a cubic Laves phase ThMg₂(111) slab (Th termination above Mg) was studied in DFT-r2SCAN, where its work function Φ equals 3.53 eV.

Within DFT-HSE06, a Se_Bi center in Bi₂Se₂S (Pnma) (Wyckoff position 4c at (0.34, 0.25, 0.96)) is found to have a (+1/-1) defect level above the top of the valence band of 1.00 eV and a (+1/-1) defect level below the bottom of the conduction band of 0.54 eV.

A Snᵢ center in MgSn₂O₃ (Pnma) was studied in r2SCAN with HSE06 band edges (remark: further charges may be stable), where its (+2/0) defect level above the top of the valence band equals 0.78 eV and its (+2/0) defect level below the bottom of the conduction band equals 0.84 eV.

Within r2SCAN with HSE06 band edges, Cu vacancy in Cu2CdGeTeS3 (Cm) is found to have an acceptor ionization energy (0/-1) of 0.05 eV and a (0/-1) defect level below the bottom of the conduction band of 1.15 eV.

The (20-1) surface of Sr3Al2Ge4 (C2/m) (ending in Ge over Al and, on the other side, ending in Ge over Sr) was studied in DFT-r2SCAN, where its surface energy averaged over both terminations equals 0.85 J m⁻² and its average isotropic surface stress (positive = tensile) equals -0.2 N/m.

Ir at infinite dilution in Ti₈GeSi₇ (P1̄) was studied in DFT-r2SCAN (remark: it replaces Ge; with a chemical potential of 0.0 eV for the replaced atom), where its dissolution energy from the elemental solute equals 0.25 eV.

Within DFT-r2SCAN, a Sc₃AlO₆(213̄4) slab (R3̄) (ScO termination above ScO₂) is found to have a specific surface energy of 1.52 J m⁻².

CrRh₂Se₄ (C2/m) was studied in DFT-r2SCAN, where its nearest-neighbour bond length d(Rh–Se) equals 2.45 Å and its nearest-neighbour bond length d(Cr–Se) equals 2.59 Å.

Mg on In's site in MgInAlTe4 (I-4) was studied in r2SCAN+rVV10 with HSE06 band edges (remark: further charges may be stable), where its zero-phonon line for electron capture in charge state 0 equals 1.72 eV, its relaxation energy E_rel (electron capture, initial charge 0) equals 0.45 eV, its average phonon energy ⟨ħω⟩ for electron trapping at a defect of charge 0 equals 20 meV, its Huang–Rhys factor S (lower bound, electron capture, q = 0) equals 21.8, its classical barrier for nonradiative electron capture in the 0 charge state equals 0.91 eV and its emission maximum assuming radiative electron capture by a center of charge 0 equals 1.28 eV.

a Ba₂CuTeO₆(010) slab (P1̄) (Ba termination above O) was studied in DFT-r2SCAN, where its magnetic moment within the atomic spheres of the uppermost Cu atoms equals 0.63 Bohr magnetons.

Within DFT-HSE06, the (10-10) surface of Na2(NH3)2B12H12 (P-3m1) (ending in H over H and NaN, from the bulk band edges) is found to have an IP of 7.50 eV.

Within DFT-r2SCAN, the Nᵢ-Nᵢ associate in wurtzite AlN (P6₃mc) (remark: the host may rearrange around N_i–N_i(-4); N_i–N_i(-4) may not be converged; N_i–N_i(-6) is lower with its parts further apart; the host may rearrange around N_i–N_i(-6); N_i–N_i(-6) may not be converged; at or just beyond a band edge in HSE06) is found to have a (-4/-6) defect level above the top of the valence band of 5.08 eV.

Within r2SCAN+rVV10, a Tl₂Cu₂Hf₃Se₈(001) slab (C2/m) (Se termination above Hf and Se) is found to have a Δz of surface Se (positive away from the slab center) of 0.27 Å.

Within DFT-HSE06, Pt migration by the interstitial mechanism in SiC (F-43m) (3C, charge 0) is found to have a 3D migration energy barrier Em of 2.30 eV.

The (010) surface of Cs3MnO3 (P-1) (ending in Cs over Cs and 2 O, from the bulk band edges) was studied in r2SCAN+U (remark: The ionisation energy lies outside the usual range, so it may be wrong), where its electron affinity equals -0.79 eV.

Ca vacancy in CaMg3SiN4 (I41/a) was studied in r2SCAN with HSE06 band edges (remark: further charges may be stable), where its N_unpaired (q = -1) equals 1 and its N_unpaired (q = -2) equals 0.00.

Within r2SCAN with HSE06 band edges, F on O's site in LiGeBO4 (I-4) (remark: further charges may be stable) is found to have a (+1/-1) defect level above the top of the valence band of 4.76 eV and a (+1/-1) defect level below the bottom of the conduction band of 2.02 eV.

Within r2SCAN with HSE06 band edges, a Li_Zn center in defect chalcopyrite ZnGa₂Se₄ (remark: further charges may be stable) is found to have an acceptor ionization energy (0/-1) of 0.42 eV and a (0/-1) defect level below the bottom of the conduction band of 2.10 eV.

an IrSb₂(100) slab (P2₁/c) (Sb termination above Ir, from the bulk band edges) was studied in DFT-HSE06, where its electron affinity equals 4.02 eV.

Within r2SCAN+rVV10, a Ba₃YMnS₆(112̄0) slab (R3̄c) (2 Ba termination above 2 S) is found to have a magnetic moment within the atomic spheres of the uppermost Mn atoms of 3.73 Bohr magnetons.

The (210) surface of Cs3NiF7 (P4/mbm) (ending in Cs over CsF (out of CsNiF), F and 2 F, from the bulk band edges) was studied in r2SCAN+U, where its electron affinity equals 4.62 eV.

Within DFT-r2SCAN, a chalcopyrite GaAlN₂(110) slab (GaAlN₂ termination above GaAlN₂, from the bulk band edges) is found to have an IP of 6.23 eV.

a Ca₂PdGe₃(202̄1) slab (P6/mmm) (PdGe₃ termination above 4 Ca) was studied in DFT-r2SCAN, where its specific surface energy equals 0.88 J m⁻².

Within DFT-r2SCAN, a neutral V_In center in LaIrIn₅ (P4/mmm) (4i site at (0, 0.5, 0.31), In-rich conditions) is found to have a ΔEf of 1.20 eV.